elementary step Si3H8* → SiH3SiH2SiH2* + H* on Si-terminated MoSi2(10-11) (hexagonal phase) by harmonic transition-state theory on r2SCAN+rVV10//rev-vdW-DF2 (remark: the same calculation in rev-vdW-DF2 missed its lab check on barriers; the saddle has no imaginary mode on a rigid slab; the saddle is mainly another motion than the bond's breaking) => log10 of the forward rate constant in s⁻¹ at 200 °C 9.0, log10 of the forward rate constant in s⁻¹ at 300 °C 9.6, log10 of the forward rate constant in s⁻¹ at 400 °C 9.9, log10 of the reactive sticking probability at 300 °C -2.8
gas-phase dissociative electron attachment e⁻ + BHMeCl → BHMe + Cl⁻ by ωB97M-V//ωB97X-D3(BJ) (remark: not checked against measurements) => thermochemical threshold at 0 K 1.84 eV
dissociation of CI4⁻ into CI3 and I⁻ in the gas phase by ωB97M-V//ωB97X-D3(BJ) (remark: not checked against measurements) => ΔE_diss(0 K) 0.69 eV
dissociative electron ionisation of isolated Ru(CO)4(N2) (products: Ru(CO)4, N2⁺, 2 e⁻) by r2SCAN-D4//ωB97X-D3(BJ) (remark: not checked against measurements) => thermochemical threshold at 0 K 16.00 eV
HF on the 2×1 reconstructed Si(100) surface terminated by one Cl per dimer atom, molecular adsorption, coverage 0.85 nm⁻² by r2SCAN+rVV10 (remark: not checked against measurements) => binding energy to the surface (negative if bound) -0.30 eV
amorphous In-Ga-Zn oxide (In:Ga:Zn = 1:1:4), O atom (bonded to 2 In and 2 Zn; 3.21 Å from the defect) at interstitial H (charge +1; as a hydroxyl; nearest metals Zn at 2.5 Å, In at 2.6 Å, Ga at 2.7 Å, In at 2.8 Å and Zn at 2.9 Å) by DFT-r2SCAN (remark: such values missed their lab check; a learned potential made the glass) => electric quadrupole coupling constant C_Q of the O-17 nucleus -1.68 MHz, quadrupolar asymmetry 0.88
monoclinic ZrO2 (P21/c), Cl-for-O substitution, charge -1, on the O site with 3 Zr at 2.05 to 2.16 Å, atom: O with 4 Zr at 2.06 to 2.28 Å, 4.4 Å from the defect by DFT-r2SCAN => ground-state partial charge on oxygen from Bader analysis -1.34 e, change in O Bader charge relative to the perfect crystal 0.02 e
bare C54-TiSi2(001), surface Ti atom (bonded to 7 Si, and to O and N of the adsorbate; 0.1 Å above the adsorbate-free surface's top heavy atom) beside intact adsorbed N2O, coverage 0.64 per nm² by r2SCAN ΔSCF on r2SCAN+rVV10 geometries (remark: its lab check passed, but had no case like this; the thin slab distorts; the surface is metastable, as it has a lower form; its calibration, in a metal, may not carry over; at best metastable, as a reacted form is lower) => Ti 2p3/2 XPS peak position on a Fermi-referenced binding-energy scale calibrated with one measured line 454.12 eV